r2SCAN+rVV10//rev-vdW-DF2 predicts that CH3CH2CH2CH/Ir(100) (remark: the same calculation in rev-vdW-DF2 missed its lab check) has a formation energy ΔE_f with respect to gaseous CH4 and H2 of 2.02 eV.

r2SCAN+rVV10//rev-vdW-DF2 predicts that CH2OH adsorbed on Ru(0001) precovered with 2.9 tmm per nm² (1.02 nm² cell, tmm: trimethylenemethane) (remark: the same calculation in rev-vdW-DF2 missed its lab check on clean surfaces) has an E_form (ref. CH4(g), H2O(g), H2(g)) of 1.48 eV and a change in E_ads with respect to the pristine surface (positive = less strongly bound) of 0.74 eV.

rev-vdW-DF2 gives CNH2 adsorbed on the Al-terminated NiAl(100) surface (remark: this method missed its lab check) an E_form (ref. CH4(g), NH3(g), H2(g)) of 1.34 eV.

RPBE//rev-vdW-DF2 gives P* on Rh(100) (remark: the same calculation in rev-vdW-DF2 missed its lab check) a formation energy ΔE_f with respect to gaseous PH3 and H2 of -2.50 eV.

rev-vdW-DF2 gives Ru(CH3CH(CH2)CH3)F4 on the mixed Al/Ru termination of RuAl(110) (remark: this method missed its lab check; some starts fell apart, so it may be short-lived) a formation energy ΔE_f with respect to solid ruthenium and gaseous CH4, HF and H2 of 1.19 eV.